First-principles data

SiO₂(101) (α-cristobalite, OSiMe3: 2.4 nm⁻², OH: 2.4 nm⁻²), Ta atom (bonded to 5 F, and to O of the surface) of intact adsorbed TaF5, adsorption density 0.61 nm⁻² by PBEsol ΔSCF on r2SCAN+rVV10 geometries (remark: not checked against measurements; one of several forms of this termination; less sure, as electrons probably drifted into a level that the hole pulls down; less sure for a transition metal in a compound) → tantalum 4f7/2 core-electron binding energy shift (ΔCEBE) from Ta bonded to 5 F in gaseous TaF₅ -2.29 eV
pristine Ir(111), Ta atom (in C8H24N4Ta; bonded to 4 N, and to 2 Ir of the surface) of the adsorbed product of the step Ta(NMe2)5 → Ta(NMe2)4* + NMe2*, adsorption density 0.98 nm⁻² by r2SCAN ΔSCF on r2SCAN+rVV10 geometries (remark: not checked against measurements; the product may have lower forms; less sure for a transition metal in a compound) → core-level Ta 4f7/2 binding-energy shift (relative to Ta bonded to 5 N in gaseous Ta(NMe2)5, after adding the adsorbate-free surface's work function) 0.38 eV, initial-state part of the Ta 4f7/2 shift (relative to Ta bonded to 5 N in gaseous Ta(NMe2)5, after adding the adsorbate-free surface's work function) 2.80 eV, final-state (screening) part of the Ta 4f7/2 shift (relative to Ta bonded to 5 N in gaseous Ta(NMe2)5, after adding the adsorbate-free surface's work function) -2.42 eV
bare cubic TaN(100), distorted, surface Ta atom (bonded to 5 N, and to Cl and Ti of the adsorbate; 0.5 Å below the adsorbate-free surface's top heavy atom; one of 2 alike) beside intact adsorbed TiCl4, coverage 0.65 per nm² by PBEsol ΔSCF on r2SCAN+rVV10 geometries (remark: its lab check passed, but had no case like this; the thin slab distorts; the surface is metastable, as it has a lower form; the slab is probably too thin, so it may be 0.4 eV off) → Ta 4f7/2 CLS relative to the substrate component -0.16 eV
amorphous Ta₂O₅ surface with OH at an areal density of 4.7 nm⁻², Ta atom (in C12H29N3Ta; bonded to 3 N, and to 2 O of the surface) of the adsorbed product of the step O-H* + Ta(NtBu)(NEt2)3 → O-Ta(NtBu)(NEt2)2* + HNEt2, adsorption density 0.79 nm⁻² by PBEsol ΔSCF on r2SCAN+rVV10 geometries (remark: its lab check passed, but had no case like this; one small patch, and a learned potential made the glass; the surface is metastable, as it has a lower form; the product may have lower forms; less sure for a transition metal in a compound) → Ta 4f7/2 CLS relative to the substrate component -2.57 eV